Simulation summary

Meep, on r²SCAN predicts that B1 Be1 Mn2 [No. 38] has an image contrast of the mask's dense lines of 95.2 % and a two-pitch best-focus delta of the mask of 6.3 nm.
r2SCAN predicts that Al4 Bi1 Sb3 [No. 160] has a modulus of rigidity of 31 GPa and a Young's modulus (Y) of 78 GPa.
Boltzmann equation in PET-MAD, on a structure that the potential relaxed and DFT didn't predicts that MgCdS2 [P-4m2] (temperature: 300) has a MLIP-BTE ⟨κ_lat⟩ at room temperature of 7.98 W/(m K), a maximum directional lattice thermal conductivity κ_lat at room temperature (BTE with MLIP force constants) of 9.69 W/(m K), a lattice thermal conductivity along the least conductive direction at room temperature (BTE, machine-learned potential) of 4.57 W/(m K), a MLIP-based Boltzmann-transport lattice thermal conductivity anisotropy (highest/lowest direction) at room temperature of 2.12, a MLIP-BTE average κ_lat at room temperature with no isotope scattering of 8.33 W/(m K) and an average phonon linewidth-to-frequency ratio at room temperature from the Boltzmann transport equation with a machine-learned interatomic potential of 0.94 %.
r2SCAN predicts that As11 Be4 Sn1 [No. 12] has a modulus of rigidity of 32 GPa and a Young's modulus (Y) of 76 GPa.
r2SCAN gives LuYMgS4 [Imma] a density ρ of 4.11 g/cm3, an energy above the lowest-energy combination of other phases of 7 meV atom⁻¹ and an E_coh per atom of 5.31 eV/atom.
r2SCAN gives Sc5As3Te2 [R-3m] a calculated band gap of 0.00 eV.
r²SCAN, from the Fermi surface gives Na3BaCa3 [P-6m2] a mean plasma energy ħω_p of 2.55 eV.
r2SCAN predicts that the (100) facet of Bi1 O4 Sc1 [No. 65] has a surface energy σ of 0.71 J/m².